crystal  space group  functional  remark  energy of mixing from Al3As2Sb and Ga3As2Sb in the Imm2 structure [meV/atom]
triclinic AlAs<sub>4</sub>Ga<sub>5</sub>Sb<sub>2</sub>  P1  r²SCANh  doubtful: it includes the strain energy of another functional's geometry  -1.220
Al5GaAs4Sb2  Cm  WC  doubtful: it includes the strain energy of another functional's geometry  -2.812